{"compound": "Sc6GeSe2S3 (010)", "space_group": "C2/m, monoclinic", "system": "5.6 Å film", "method": "PET-OMat-S (machine-learned potential)", "specific surface energy [J/m^2]": 0.86}
{"compound": "NbIr5Ga4 (110)", "space_group": "P4/mmm, tetragonal", "system": "6.2 Å film", "method": "SevenNet-l3i5 (machine-learned potential)", "specific surface energy [J/m^2]": 1.65}
{"compound": "Ti3TaNb (110)", "space_group": "C2/m, monoclinic", "system": "9.6 Å film", "method": "BEEF-vdW", "remark": "doubtful: it includes the strain energy of another functional's geometry", "specific surface energy [J/m^2]": 2.15}
{"compound": "Ba2Rh (001)", "space_group": "P4_2/mnm, tetragonal", "system": "11.4 Å film", "method": "MACE-MPA-0 (machine-learned potential)", "specific surface energy [J/m^2]": 0.42}
{"compound": "LaPt2Zn4 (001)", "space_group": "P4_2/mnm, tetragonal", "system": "10.5 Å film", "method": "HSE", "remark": "doubtful: it includes the strain energy of another functional's geometry", "specific surface energy [J/m^2]": 1.27}
{"compound": "Ba2SnBi2", "space_group": "P4/mbm", "system": "(100) surface, 12.6 Å film", "method": "PET-OMAD-S (machine-learned potential)", "remark": "doubtful: the cells may differ in a second way, such as a distortion that only some of them made, so their differences needn't come from the stated change", "specific surface energy [J/m^2]": 0.39}
{"compound": "SrPt2GaAl (100)", "space_group": "I-4m2, tetragonal", "system": "8.4 Å film", "method": "GGA-PBEsol", "specific surface energy [J/m^2]": 1.18}
{"compound": "RhCu5 (101)", "space_group": "P4/mmm, tetragonal", "system": "10.0 Å film", "method": "r²SCAN+SOC", "remark": "doubtful: it includes the strain energy of another functional's geometry", "specific surface energy [J/m^2]": 1.85}
{"compound": "Ir7Rh3 (010)", "space_group": "C2/m, monoclinic", "system": "5.7 Å film", "method": "DFT-LDA", "remark": "doubtful: it includes the strain energy of another functional's geometry", "specific surface energy [J/m^2]": 3.73}
{"compound": "Sc3AgIn2 (110)", "space_group": "P4/mmm, tetragonal", "system": "9.5 Å film", "method": "HSE", "remark": "doubtful: it includes the strain energy of another functional's geometry", "specific surface energy [J/m^2]": 1.14}
{"compound": "Mg3YZn3 (0001)", "space_group": "P6_3/m, hexagonal", "system": "6.8 Å film", "method": "r²SCAN-L", "remark": "doubtful: it includes the strain energy of another functional's geometry", "specific surface energy [J/m^2]": 0.95}
{"compound": "Ta2AlC MAX phase (10-10)", "space_group": "P6_3/mmc, hexagonal", "system": "8.0 Å film", "method": "HSE", "remark": "doubtful: it includes the strain energy of another functional's geometry", "specific surface energy [J/m^2]": 3.22}
{"compound": "In3Al2Sb5", "space_group": "I-4m2", "system": "(100) surface, 6.8 Å film", "method": "GGA-PBEsol", "specific surface energy [J/m^2]": 0.53}
{"compound": "TaW5Mo (010)", "space_group": "Fmm2, orthorhombic", "system": "11.2 Å film", "method": "MACE-MPA-0 (machine-learned potential)", "specific surface energy [J/m^2]": 3.12}
{"compound": "In2AsSb", "space_group": "C2/m", "system": "(100) surface, 13.5 Å film", "method": "HSEsol", "remark": "doubtful: it includes the strain energy of another functional's geometry", "specific surface energy [J/m^2]": 0.66}
{"compound": "HgZn2Se2Te", "space_group": "P3m1", "system": "(11-20) surface, 4.2 Å film", "method": "GGA-PBEsol", "specific surface energy [J/m^2]": 0.22}
{"compound": "KSrSb (10-10)", "space_group": "P6_3/mmc, hexagonal", "system": "15.0 Å film", "method": "r²SCAN+D3(BJ)-ATM+SOC", "remark": "doubtful: it includes the strain energy of another functional's geometry", "specific surface energy [J/m^2]": 1.01}
{"compound": "Cs4IrO4 (010)", "space_group": "C2/m, monoclinic", "system": "10.0 Å film", "method": "GGA-PBEsol", "specific surface energy [J/m^2]": 0.45}
{"compound": "CaZn2GaAl (100)", "space_group": "Imm2, orthorhombic", "system": "6.1 Å film", "method": "r²SCAN+rVV10", "remark": "doubtful: it includes the strain energy of another functional's geometry", "specific surface energy [J/m^2]": 1.29}
{"compound": "Mo2Ni (101)", "space_group": "I4/mcm, tetragonal", "system": "3.7 Å film", "method": "EAM (force field)", "specific surface energy [J/m^2]": 2.25}
{"compound": "FePt3", "space_group": "P63/mmc", "system": "(10-11) surface, 9.7 Å film", "method": "MEAM (force field)", "specific surface energy [J/m^2]": 2.35}
{"compound": "SrYCuS3 (010)", "space_group": "P2_1/m, monoclinic", "system": "7.7 Å film", "method": "r²SCAN", "specific surface energy [J/m^2]": 0.87}
{"compound": "ZrCu3", "space_group": "P63/mmc", "system": "(0001) surface, 6.3 Å film", "method": "WC", "remark": "doubtful: it includes the strain energy of another functional's geometry", "specific surface energy [J/m^2]": 2.14}
{"compound": "orthorhombic perovskite NaOsO3 (100)", "system": "8.0 Å film", "method": "r²SCAN+rVV10", "remark": "doubtful: it includes the strain energy of another functional's geometry", "specific surface energy [J/m^2]": 1.57}
{"compound": "Ta4W3Mo4 (110)", "space_group": "C2/m, monoclinic", "system": "4.4 Å film", "method": "GGA-PBEsol", "specific surface energy [J/m^2]": 3.20}
{"compound": "TiPd4 (001)", "space_group": "I4/m, tetragonal", "system": "3.8 Å film", "method": "r²SCAN", "specific surface energy [J/m^2]": 1.78}
{"compound": "PtAu8 (001)", "space_group": "I4/mmm, tetragonal", "system": "4.1 Å film", "method": "EAM (force field)", "specific surface energy [J/m^2]": 1.12}
{"compound": "RuCo2Ni", "space_group": "R3m", "system": "(11-20) surface, 6.3 Å film", "method": "r²SCAN", "remark": "doubtful", "specific surface energy [J/m^2]": 2.42}
{"compound": "Cu4Al3", "space_group": "R3m", "system": "(11-20) surface, 6.8 Å film", "method": "PET-OMat-S (machine-learned potential)", "specific surface energy [J/m^2]": 1.22}
{"compound": "ordered NbW0.5Mo0.5 (110)", "space_group": "Fm-3m, cubic", "system": "4.5 Å film", "method": "BEEF-vdW", "remark": "doubtful: it includes the strain energy of another functional's geometry", "specific surface energy [J/m^2]": 2.79}
{"compound": "AgInTe2 (010)", "space_group": "Pna2_1, orthorhombic", "system": "9.1 Å film", "method": "DFT-LDA", "remark": "doubtful: it includes the strain energy of another functional's geometry", "specific surface energy [J/m^2]": 0.37}
{"compound": "Y5Cu4Al (101)", "space_group": "P4/mmm, tetragonal", "system": "10.1 Å film", "method": "r²SCAN", "specific surface energy [J/m^2]": 1.49}